Simulation summary

Within r2SCAN+rVV10, CuAsF5 in C2/c is found to have a valence-band density-of-states effective mass of 6.5 m_e, an effective valence band density of states (300 K) of 4.2e+20 per cm³ and a spacing between the uppermost valence band and the next one of like spin of 0.25 eV.

Within r2SCAN+rVV10, InSbCl6 in P3 is found to have a main component Vzz of the EFG tensor at In of 0.52 ×10²¹ V/m², an asymmetry parameter η of the In EFG tensor of 0.00, a magnitude of e²qQ/h at the In site of 9.74 MHz, a position of the highest-frequency peak in the indium NQR spectrum of 1.62 MHz, a main component Vzz of the EFG tensor at Sb of 1.65 ×10²¹ V/m² and an asymmetry parameter η of the Sb EFG tensor of 0.00.

Rb3Ca2F7 in I4/mmm was studied in r²SCAN, where its me* equals 0.57 m_e.

Mn3Ga2O8 in C2/m was studied in HSE06, where its theoretical bandgap equals 2.97 eV.